Calculated properties

Formula & Symmetry & System & Method & Result \\
\hline
B2AsSb & R3m, #160 & uniaxial [1-100] strain of +3% & SOGGA & energy difference ΔE with respect to the unstrained lattice 10.21 meV atom⁻¹; σ_uniaxial (tensile > 0) 6.924 GPa \\
Ge3SeTe2 & P3m1, #156 & under biaxial strain of +2.4% in the (0001) plane, other dimensions fixed & r2SCAN & energy difference ΔE with respect to the unstrained lattice 10.64 meV atom⁻¹; average of the two in-plane principal stresses (tension taken as positive) 2.539 GPa \\
TiGeO4 & I-4m2, #119 & under biaxial strain of -3% in the (001) plane, other dimensions fixed & PBEsol & energy difference ΔE with respect to the unstrained lattice 32.12 meV atom⁻¹; average of the two in-plane principal stresses (tension taken as positive) -16.64 GPa \\
Zn4AsPN6 & Cm & +2% biaxial strain in the (010) plane & PBEsol & energy difference ΔE with respect to the unstrained lattice 9.291 meV atom⁻¹; average of the two in-plane principal stresses (tension taken as positive) 6.723 GPa \\
Ba2ZnH6 & P-3m1, #164 & under biaxial strain of +2.4% in the (0001) plane, other dimensions fixed & r2SCAN & energy difference ΔE with respect to the unstrained lattice 5.609 meV atom⁻¹; average of the two in-plane principal stresses (tension taken as positive) 2.662 GPa \\
Zn3Al2S5Se & R3, #146 & -1% (0001) biaxial strain & PBEsol & energy difference ΔE with respect to the unstrained lattice 1.305 meV atom⁻¹; average of the two in-plane principal stresses (tension taken as positive) -1.022 GPa \\
Na2Li2SnO4 & C2/m, #12 & uniaxial [100] strain of +3% & PBEsol & energy difference ΔE with respect to the unstrained lattice 3.509 meV atom⁻¹; σ_uniaxial (tensile > 0) 3.159 GPa \\
Ga2Se2Te & I41md, #109 & -3% (110) biaxial strain & r2SCAN & energy difference ΔE with respect to the unstrained lattice 8.060 meV atom⁻¹; average of the two in-plane principal stresses (tension taken as positive) -1.550 GPa \\